At the LDA (VWN) level, Li12Bi3Sb (Pm-3m) (remark: doubtful: it includes the strain energy of another functional's geometry) shows an energy of mixing from Li3Sb and Li3Bi in the Fm-3m structure of 0.346 meV/atom.